Simulation summary

PET-OMat-S (machine-learned potential) predicts that rock salt GaAs in Fm-3m has a G_Hill of 18.95 GPa, a Young's modulus (Voigt–Reuss–Hill average) of 51.42 GPa and a total energy per atom referenced to the wurtzite (B4) structure of 322.8 meV/atom. When GaAs (F-43m) is measured, the shear modulus is 48.7 GPa and the Young's modulus is 117 GPa.
DFT (LDA) predicts that Co4NiSi10 in C2/m (+1.6% uniaxial deformation along [001]) has a N(E) within ~0.4 eV of EF of 0.292 states/eV per atom.
DFT-PBEsol gives CoZnO2 in Cm (-3% biaxial (001) strain at constant perpendicular cell length) an average nearest-neighbor distance of 1.911 Å, a d_min(O–first shell) of 1.888 Å and a longest O–neighbour distance in the first coordination sphere of 2.012 Å.
PET-OMat-S (machine-learned potential) predicts that HfCrN2 in P3m1 has a lowest zone-center optical phonon frequency (negative if imaginary) of 121.5 cm⁻¹.
DFT-PBEsol predicts that PbHgSeTe in P4/mmm (pressurized to 2 GPa) has a mean atomic volume of 27.3 Å3/atom.
DFT-PBEsol gives PbSi2N4 in Imma a mean atomic volume of 10.5 Å3/atom.
HSE06@PBE gives Ba2HfO4 in I4/mmm (-2% uniaxial deformation along [001]) a calculated direct band gap of 5.266 eV.
DFT-PBE gives wurtzite BP (under biaxial strain of -1% in the (0001) plane) an a-axis lattice constant of 3.166 Å, a c-axis length of 5.309 Å, a density ρ of 3.010 g cm⁻³, an average nearest-neighbor distance of 1.948 Å, a d_min(P–first shell) of 1.948 Å and a longest P–neighbour distance in the first coordination sphere of 1.982 Å. Measurements on unstrained BP (cubic, F-43m) find a density of 2.97 g/cm³ (theoretical density).